DFT results

According to SCAN+rVV10, a neutral Xe interstitial in Sc2ZrO (Cmmm) (36-atom cell, from the pure elements) (remark: doubtful: it includes the strain energy of another functional's geometry) has an E$_{f}$ of 7.30 eV.
At the LDA level, CaZn$_{2}$Bi$_{2}$ (P$\bar{3}$m1, No. 164) (remark: doubtful: it includes the strain energy of another functional's geometry) shows a formation energy per atom of -0.27 eV per atom.